Computed values

According to DFT-PBEsol, yttrium scandium indium nitride (Y<sub>2</sub>Sc<sub>2</sub>InN<sub>5</sub>) (I4mm) (under biaxial strain of -1% in the (001) plane) has an a-axis lattice constant of 3.277 Å, a c-axis length of 23.61 Å, a density of 5.929 g cm⁻³, an average nearest-neighbor distance of 2.257 Å, a minimum distance from N to its nearest neighbors of 2.167 Å and a strain component in the direction normal to (001) of 0.933 %.
At the PBE+D3(BJ) level, bismuth telluride (Bi<sub>2</sub>Te) (P4/nmm) (pressure: 1 GPa) shows a mean density of states in a window of roughly ±0.2 eV centred on E<sub>F</sub> of 0.581 states/eV per atom.